## hexagonal La3RhGa3Ge2 (P-62m)
r2SCAN results
mean Bader basin volume (La): 22.5 Å³
mean Bader basin volume (Rh): 22.2 Å³
mean Bader basin volume (Ga): 19.6 Å³
mean Bader basin volume (Ge): 27.0 Å³

## monoclinic Na2ZrSe2S (C2/m)
r2SCAN results
mean Bader basin volume (Na): 9.3 Å³
mean Bader basin volume (Zr): 13.2 Å³
mean Bader basin volume (Se): 36.3 Å³
mean Bader basin volume (S): 33.0 Å³